{"compound": "SrSnO3(001) [Pnma]/Sr2Ta2O7(010) [Cmcm] junction", "method": "r2SCAN+rVV10", "work of separation [J/m^2]": 1.14, "minimum interfacial distance [Å]": 2.40, "interface dipole [eV]": 0.14}
{"compound": "NdNbO4(22-1) [C2/c]/ZrSe2(0001) [P-3m1] junction", "method": "r2SCAN+rVV10", "work of separation [J/m^2]": 0.65, "minimum interfacial distance [Å]": 2.06, "interface dipole [eV]": -0.37}